formula & symmetry & case & measured & functional & remark & result \\
\hline
Ag$_{3}$SiTe$_{4}$ & Pmn2$_{1}$ & (110) slab, thickness t = 11.3 Å & - & DFT (LDA) & doubtful: it includes the strain energy of another functional's geometry & E$_{surf}$ 0.28 J/m² \\
NbCaO$_{3}$ & R3c & substitutional iron on the calcium site, site fraction 1/6 & - & DFT-PBEsol & doubtful & cell spin magnetic moment 2.67 μ_B \\
ZnSr$_{4}$ & I4/mmm & substitutional copper on the zinc site, site fraction 1/5 & - & HISS & - & density of states N(E) averaged over approximately E$_{F}$ ± 0.4 eV 0.906 states/eV per atom \\
BPSe$_{4}$ & I-4 & (100) slab, thickness t = 11.2 Å & - & optB86b-vdW & - & calculated smallest direct gap 1.225 eV \\
SnAg$_{3}$ & Imm2 & (100) slab, thickness t = 4.7 Å & - & DFT-r2SCAN & doubtful & vacuum work function 4.30 eV \\
SrIr2In2 & P4/nmm & (100) surface, 6.7 Å film & - & DFT-HSE06 & - & density of states N(E) averaged over approximately E$_{F}$ ± 0.2 eV 0.420 states/eV per atom \\
Co3B & I-42m & - & Co3B (Pnma): band gap 0 eV (a metal, no gap) & DFT-HSE06 & - & calculated band gap 0.00 eV \\
Sc2S3 & C2/c & (010) surface, 5.4 Å film & - & r²SCAN+D3(BJ) & - & valence band maximum below the vacuum level 5.81 eV \\